Simulation summary

| crystal | symmetry | case | functional | relative permittivity ε_r (static, AMSET input) | effective POP energy [meV] |
|---|---|---|---|---|---|
| Sc2WO6 | P4_2/mnm, No. 136 | - | phonons at Γ and the response to a field (r2SCAN) | 34.2 | 84 |
| Tl2CdSnTe4 | I-42m, No. 121 | temperature: 900, carriers: electrons, doping: 19 | phonons at Γ and the response to a field (r2SCAN+rVV10) | 28.3 | 9 |
| SrPb2SnTe4 | R-3m, No. 166 | temperature: 900, bands: hse06, carriers: holes, doping: 19 | phonons at Γ and the response to a field (r2SCAN+rVV10) | 128.3 | 15 |
| Cd5SeS4 | R3m | - | phonons at Γ and the response to a field (r2SCAN+rVV10) | 9.1 | 34 |
| InAl2P3 | Cc | - | phonons at Γ and the response to a field (r2SCAN) | 10.5 | 49 |
| AgInGeSe4 | I-4, No. 82 | - | phonons at Γ and the response to a field (r2SCAN+rVV10) | 10.8 | 22 |
| RbSbBrF3 | P-1, No. 2 | - | phonons at Γ and the response to a field (r2SCAN+rVV10) | 7.3 | 24 |
| Ga2SbSe4 | P4/nnc | temperature: 900, bands: hse06, carriers: holes, doping: 19 | phonons at Γ and the response to a field (r2SCAN+rVV10) | 21.1 | 22 |
| ZnBeTe2 | P-4m2 | temperature: 900, carriers: electrons, doping: 19 | phonons at Γ and the response to a field (r2SCAN+rVV10) | 9.3 | 33 |
| Sr3ZnON2 | P4/mmm, No. 123 | - | phonons at Γ and the response to a field (r2SCAN) | 17.4 | 44 |
| Mg2Cd3TeS4 | I-4m2 | - | phonons at Γ and the response to a field (r2SCAN) | 8.4 | 35 |
| Li5BiS4 | P2/m, No. 10 | temperature: 900, bands: hse06, carriers: electrons, doping: 19 | phonons at Γ and the response to a field (r2SCAN) | 33.6 | 35 |
| Mg6Se5S | C2/m, No. 12 | - | phonons at Γ and the response to a field (r2SCAN) | 17.2 | 40 |
| ordered MgTe0.75Se0.25 | P-4m2, No. 115 | - | phonons at Γ and the response to a field (r2SCAN+rVV10) | 7.2 | 38 |
| wurtzite lanthanum nitride | - | - | phonons at Γ and the response to a field (r2SCAN+rVV10) | 17.3 | 65 |
| ScInS3 | I4_1/amd, No. 141 | temperature: 600, bands: hse06, carriers: electrons, doping: 19 | phonons at Γ and the response to a field (r2SCAN) | 13.0 | 40 |